Task: estimate the rev-vdW-DF2 result for B2H6 adsorbed on Ir(111), with a quarter layer of O in fcc hollows (2×2) (coverage 0.98 per nm², intact) (remark: not checked against measurements; at best metastable, as a reacted form is lower in r2SCAN+rVV10).
Answer: electronic adsorption energy ΔE_ads, exothermic negative -0.75 eV

Task: estimate the ωB97M-V//ωB97X-D3(BJ) result for gaseous RuMe2 (name: dimethylruthenium) (remark: the singlet is spin-contaminated, so the true gap is probably about twice this).
Answer: singlet–triplet splitting ΔEST (singlet minus triplet, no ZPE) 0.31 eV

Q: What does RPBE//rev-vdW-DF2 give for CH3CH2CH(ads) → CH3CH2C(ads) + H(ads) on Si-terminated Mo3Si(110) (remark: not checked against measurements)?
A: The reaction energy E_rxn, non-interacting separate adsorbates is 0.36 eV.

Task: estimate the HSE06 on r2SCAN geometries result for an O atom (bonded to 2 Ga and 1 Zn; to 2 Ga and 2 Zn without the defect; 3.58 Å from the defect) at an O vacancy (charge +2; the missing O was bonded to 1 In, 1 Ga and 1 Zn; nearest metals Zn at 2.1 Å, In at 2.5 Å, Ga at 3.0 Å, Ga at 3.1 Å and Ga at 3.5 Å) in amorphous InGaZnO4 quenched at 270 K/ps (remark: such values missed their lab check; a learned potential made the glass).
Answer: ¹⁷O C_Q -3.27 MHz

Q: What does PBEsol at r2SCAN's lattice give for the P_Si defect in hafnon (HfSiO4) (charge -1, Cs symmetry)?
A: The mean separation of the defect's phosphorus atom from 3 neighbouring oxygen atoms is 1.593 Å.

Task: estimate the r2SCAN with semicore states result for an O atom (bonded to 1 In, 1 Ga and 1 Zn at 1.81 to 2.09 Å) in amorphous indium gallium zinc oxide with an atomic ratio of In:Ga:Zn = 3:1:2 (defect-free, quenched sample 6) (remark: such values missed their lab check; a learned potential made the glass).
Answer: ¹⁷O C_Q 4.80 MHz

Q: What does HSE06-D3//r2SCAN+rVV10 give for CF3COOH adsorbed on a-Si2N2O (1.7 NH2 nm⁻², 3.4 OH nm⁻², 3.4 NH nm⁻²) (coverage 0.85 per nm², intact) (remark: not checked against measurements; one small patch, and a learned potential made the glass; the surface is metastable, as it has a lower form; at best metastable, as a reacted form is lower in r2SCAN+rVV10)?
A: The electronic adsorption energy ΔE_ads, exothermic negative is -0.99 eV.

Task: estimate the rev-vdW-DF2 result for Co adatom on a freestanding 2H-MoSe2 monolayer (remark: not checked against measurements).
Answer: q = 0 formation energy w.r.t. hcp Co 2.84 eV

Q: What does HSE06 give for a C_Si-V_Si pair in 4H-SiC in P63mc (4H polytype, charge -1, spin 3/2, on the hexagonal site of Si and the quasi-cubic site of Si, about Cs symmetry, nucleus: Si with 4 C at 1.84 to 1.93 Å, 3.52 Å from the atom with the most spin, mean of 2 alike)?
A: The N↑ − N↓ in the atom's Voronoi cell is 0.012 electrons, the Ns↑ − Ns↓ in the atom's PAW sphere is -0.003 electrons, the atomic p spin population ρp (PAW sphere) is -0.005 electrons and the d-projected spin magnetization within the atom's PAW sphere is 0.010 electrons.

Task: estimate the LAK on r2SCAN geometries result for an In atom (bonded to 5 O; to 6 O without the defect; 2.60 Å from the defect) at an O vacancy holding one H (charge +1; as H on metal; the missing O was bonded to 3 In and 1 Ga; nearest metals In at 2.1 Å, Ga at 2.1 Å, In at 2.4 Å, In at 2.6 Å and In at 3.3 Å) in amorphous In-Ga oxide (In:Ga = 2:1) (remark: such values missed their lab check, which had only other elements; a learned potential made the glass).
Answer: ¹¹⁵In NQCC (C_Q) -206 MHz

Q: What does PBE0-D3(BJ)//ωB97X-D3(BJ) give for gas-phase abstraction from RuOF4 by SiCl3 to form RuOF3 and SiCl3F (remark: the same calculation in ωB97M-V missed its lab check on transition metals' reaction enthalpies)?
A: The enthalpy of reaction at 298 K is -342.2 kJ/mol.

Q: What does optB88-vdW//rev-vdW-DF2 give for the reaction TiCl4(g) + 7/2 [AlH(CH3)2]2(g) → TiAl2(s) + 4 Al(CH3)2Cl(g) + AlH2(CH3)(g) + 5 CH4(g) (remark: this method missed its lab check, putting depositions too far uphill)?
A: The ΔE_rxn (electronic) is -0.92 eV, the Gibbs reaction energy at 200 °C, all gases at 1 bar each is -4.26 eV, the Gibbs reaction energy at 300 °C, all gases at 1 bar each is -4.98 eV and the Gibbs reaction energy at 400 °C, all gases at 1 bar each is -5.67 eV.

Q: What does r2SCAN give for a Ga atom (bonded to 4 O and 1 H; to 5 O without the defect; 1.91 Å from the defect) at an O vacancy holding two H (charge 0; as two H on metals; the missing O was bonded to 4 Ga; nearest metals Ga at 1.6 Å, Ga at 2.1 Å, Ga at 2.3 Å, Ga at 2.3 Å and Ga at 3.2 Å) in amorphous ternary oxide containing indium and gallium in a mole ratio of 1 to 2 (remark: such values missed their lab check; a learned potential made the glass)?
A: The C_Q(⁷¹Ga) is 15.4 MHz and the quadrupolar asymmetry is 0.33.

Q: What does PBEsol give for tetragonal HfO2:Ce (P42/nmc, Ce at 6.25% of cations) (stress-free, one quasi-random Hf30Ce2O64 cell)?
A: The min(apc, bpc, cpc) is 5.067 Å, the intermediate pseudocubic lattice constant is 5.070 Å and the largest pseudocubic lattice parameter is 5.182 Å.

Task: estimate the PBE0-D3(BJ) result for gaseous RhCp(CO)(PMe3).
Answer: smallest Rh-C interatomic distance, central atom to ligand 1.810 Å, longest Rh-C bond length, centre to ligand 2.301 Å, Rh-P bond length (central atom to ligand) 2.219 Å, intrinsic atomic orbital (IAO) charge of the central Rh atom 0.35 e and QTAIM charge on the central Rh 0.23 e

Task: estimate the r2SCAN+rVV10//rev-vdW-DF2 result for a (101)-oriented surface of platinum silicide PtSi in Pnma (outer planes as cut: Si/Si/Si/Pt at depths of 0.0/0.8/1.5/1.6 Å, axes: 5.7 × 3.6 × 6.0 Å) (remark: not checked against measurements).
Answer: E_surf (at mid-range chemical potentials) 1.94 J m-2